Simulation summary

* LaCoZnGa2 (I-4m2, no. 119): HSEsol lowest Γ-point phonon frequency excluding acoustic modes (imaginary reported as negative) 89.31 cm⁻¹
* Na2CaHfTe4 (P2/m, no. 10), -2.4% equibiaxial strain in (001), other strain components zero: DFT (r2SCAN) lowest Γ-point phonon frequency excluding acoustic modes (imaginary reported as negative) 51.71 cm⁻¹